elementary step HCOOH* → CHOH* + O* on (CH$_3$)$_3$CN-covered Mo(110) with 1.7 preadsorbed (CH$_3$)$_3$CN per nm², lateral cell area: 1.75 nm²
functional: RPBE//rev-vdW-DF2
remark: any barrier to entering the layer is left out
transition-state level on the energy profile, with the gas-phase reactant as zero: -0.24 eV

adsorbate-free Ir(111), F atom (bonded to Ta; 3.1 Å above the adsorbate-free surface's top heavy atom; one of 2 alike) of intact adsorbed TaF5, θ = 0.98 nm⁻²
functional: RPBE ΔSCF on r2SCAN+rVV10 geometries
remark: its lab check passed, but had no case like this
F 1s BE (vs. E$_F$, one-point calibration to experiment): 684.42 eV

Si-for-Ti substitution in amorphous Ti$_{35}$Al$_{15}$N$_{50}$, average over sites
functional: DFT-r2SCAN
remark: not checked against measurements; a learned potential made the glass; some hops don't start from their lowest state; only 2 sites gave a value; sites were chosen for an easy hop of the host's atom
solute–vacancy binding energy for an adjacent Ti vacancy (positive = attraction): 0.11 eV
E$_a$(vacancy hop) − E$_a$(Ti self-hop), from barrier difference minus vacancy binding: 0.16 eV

(2×1) Ge(100) with one hydrogen atom chemisorbed on each atom of the surface dimers, etch step (*Ge)GeH3 + *Ge-H → *Ge + *Ge + GeH4(g) (GeH4 leaving, with a neighbour's H; once the site has reacted with 2 H2), 1.28 nm² slab model
functional: RPBE//r2SCAN+rVV10
remark: not checked against measurements; the atom is taken from another neighbour than the equation's
reaction energy (to the separated products, at the best site found): 0.20 eV

a-La$_2$O$_3$/a-HfO$_2$ interface with a nearby oxygen vacancy, 3-coordinated site (all Hf) in amorphous HfO$_2$, 3.2 Å away from interface 2
functional: DFT-HSE06
remark: one site in one model
net spin moment of the cell at charge +1: 1 μ_B
shortest Hf–Hf internuclear distance across the vacancy with defect charge q = +1: 3.46 Å
max. Hirshfeld spin per atom (Hf, q = +1): 0.31 μ_B

Zn3 cluster adsorbed on clean NiAl(110), most favorable adsorption geometry found, cluster unreacted with the surface
functional: RPBE
remark: the same calculation in r2SCAN+rVV10 missed its lab check
energy per atom to break the cluster up completely into isolated adatoms on the surface: 0.07 eV
detachment energy of one atom to an isolated adatom: 0.14 eV
ΔE per atom relative to bulk metal: 0.00 eV
energy released per atom on forming the adsorbed cluster from free gas-phase atoms (positive if exothermic): 0.74 eV

adsorbate-free β-phase Ga$_2$O$_3$(010), ordered monolayer of the carboxylic acid C9H18O2 (R-COOH → RCOO* + H*, R = octyl, H* on a surface anion), molecules packed at 2.91 per nm², 2 to a cell
functional: r2SCAN+rVV10 on rev-vdW-DF2 geometries
remark: this kind of calculation missed its lab check; such changes were mostly too negative
Φ$_{coated}$ − Φ$_{uncoated}$ (step in E$_{vac}$ at zero band bending): -1.55 eV

a shorted capacitor of polar (Pca21) HfO2 (001) between W(110) electrodes, 8 cation planes thick, bcc W strained to fit the film, abrupt single-domain model, polarization counted from cubic fluorite, with 1/2 O added for each outermost cation at its top interface, polarized away from the top interface, planes counted from the interface that the polarization points away from
functional: r2SCAN+rVV10
remark: not checked against measurements
DOS(E$_F$) of cation plane 1: 0.070 per eV per cation
DOS(E$_F$) of cation plane 2: 0.0030 per eV per cation
DOS(E$_F$) of cation plane 3: 0.00019 per eV per cation
DOS(E$_F$) of cation plane 4: 1.6e-05 per eV per cation
DOS(E$_F$) of cation plane 5: 5.1e-05 per eV per cation
DOS(E$_F$) of cation plane 6: 0.00063 per eV per cation